Computed values

Q: What does r2SCAN+rVV10 give for hexagonal SrAgP (10-14) with a cubic KCl (100) overlayer?
A: The work per unit area to separate the interface into two free surfaces is 0.447 J/m^2, the shortest film–substrate distance is 2.80 Å and the interface dipole is -1.58 eV.